According to DD-r²SCAN, a native O interstitial adjacent to a substitutional Ge impurity at the Y site (O_i–Ge_Y) in bixbyite Y2O3 (energetically preferred configuration in each charge state) (remark: not checked against measurements) has a transition level above valence band (+2/+1) of 1.42 eV, a pressure coefficient of the transition level's height above the valence band (+2/+1) of -16 meV/GPa and a pressure coefficient of the transition level's depth below the conduction band (+2/+1) of 45 meV/GPa.
At the DD-r²SCAN level, a substitutional W impurity at the Hf site adjacent to a substitutional Al impurity at the Zr site (W_Hf–Al_Zr) in HfZrO4 (Pc) (ordered alloy, lowest-energy configuration for each charge state) (remark: its two charges lie on unlike sites or axes; not checked against measurements) shows a transition level above valence band (+1/0) of 3.61 eV, a pressure coefficient of the transition level's height above the valence band (+1/0) of -3 meV/GPa and a pressure coefficient of the transition level's depth below the conduction band (+1/0) of 16 meV/GPa.